Calculated properties

[HSE06] PdCr2Te4 (space group I41/amd), neutral Pd-on-Te antisite, 28-atom cell, from the pure elements (remark: doubtful: it includes the strain energy of another functional's geometry): defect formation enthalpy ΔH_f = 2.13 eV
[HSE06] GaNi3Mn(001) (space group C2/c), 8.2 Å film (remark: doubtful: it includes the strain energy of another functional's geometry): surface energy σ = 1.50 J m-2
[r2SCAN] ordered Mg0.5Zn0.5Hf0.5Zr0.5(110) (space group P4mm), 6.5 Å film: average nearest-neighbour interatomic distance = 2.865 Å, film thickness measured between the outermost atomic centers = 4.437 Å, minimum nearest-neighbour distance = 2.778 Å
[HSE06] V2SiN2S2(11-20) (space group P-6m2), 6.0 Å film (remark: doubtful): calculated lowest direct band-gap energy E_dir = 0.672 eV
[PBEsol] NiPt2Fe3 (space group P4/mmm): a-axis length = 2.644 Å, length of lattice vector c = 10.82 Å, calculated density = 13.53 g cm⁻³, average nearest-neighbour interatomic distance = 2.567 Å, minimum nearest-neighbour distance = 2.489 Å
[r²SCAN+D3(BJ)] Al3In4P5Sb2 (space group Cm), neutral In vacancy (site 3 of 4), 42-atom cell (remark: doubtful): net spin magnetic moment per cell = 0.963 Bohr magnetons
[HSE06] Ti2GaN (space group P63/mmc), Ge substituting for Ga, 1 in 8: substitution energy = 0.03 eV
[r2SCAN] CsCl-type RuV, Sb-for-vanadium substitution, 1 in 16 (remark: doubtful: the cells may be in different spin or electronic states, so their differences needn't come from the stated change): substitution energy = -0.31 eV
[HISS+SOC] ordered Cd0.25Zn0.75Te(010) (space group Cm), 4.4 Å film: calculated lowest direct band-gap energy E_dir = 3.263 eV
[vdW-DF-cx] Al4GaInP2Sb4 (space group Cm) (remark: doubtful: it includes the strain energy of another functional's geometry): GaAl2PSb2–InAl2PSb2 mixing energy (Imm2 endmembers as reference) = 0.882 meV/atom
[r2SCAN] GaCoIrSc(110) (space group F-43m), 6.4 Å film (remark: doubtful: the cells may be in different spin or electronic states, so their differences needn't come from the stated change): surface energy σ = 1.93 J m-2
[r2SCAN] Al2Hf8C3N3 (space group P-3m1), As-for-N substitution (site 2 of 2), 1 in 9: a-axis length = 3.276 Å, length of lattice vector c = 24.86 Å, avg. dopant–NN distance (6 neighbors) = 2.488 Å, ΔV/V (per-atom volumes) = 2.542 %